First-principles data

1. Ta2NiGe [P21/m], (010) surface, 5.4 Å film: PET-OMat-S (machine-learned potential) surface energy σ 2.23 J m⁻²